Calculated properties

* γ-titanium monoaluminide [#123], +0.75% uniaxial strain along [110]: r²SCAN+rVV10 computed band gap 0.00 eV; vs measured: unstrained TiAl (phase not stated): band gap 0 eV (metallic, no gap)
* antifluorite Be₂Si: DFT (PBEsol) volume 12.2 Å³/atom
* Zr₂CoSb [#11]: DFT (PBEsol) lowest optical phonon at the zone centre (negative if imaginary) 75.76 cm⁻¹
* CdZn₄S₂Se₃ [#44], -1% biaxial strain in the (100) plane: HSE06 hybrid DFT computed band gap 2.35 eV